Simulation summary

LiZn₂InO₄ in R-3m (partner: Pt(111)) was studied in r2SCAN+rVV10, where its work of adhesion to Pt(111) (r2SCAN+rVV10) equals 0.74 J m⁻², its r2SCAN+rVV10 wetting ratio with Pt(111) equals 0.18 and its interface energy with Pt(111) (r2SCAN+rVV10) equals 2.27 J m⁻².
Within r2SCAN+rVV10, a TiAl(110) [P4/mmm]/SnF₄(001) [I4/mmm] stack is found to have a shortest nearest-neighbour distance across the interface of 1.79 angstrom and an interface dipole of -2.72 eV.
Fm-3m LiBr(100) on P21/m HfSe3(001) was studied in r2SCAN+rVV10 with HSE06 band edges, where its VBO (LiBr − HfSe₃) equals -1.29 eV and its CBO (LiBr − HfSe₃) equals 4.01 eV.
a-Al₀.₈Nd₀.₂O₀.₉₁N₀.₃₉/GaN was studied in r2SCAN meta-GGA (remark: a learned potential made the glass), where its gate dielectric density equals 3.97 g/cm³ and its electronic dielectric constant of the gate insulator equals 3.55.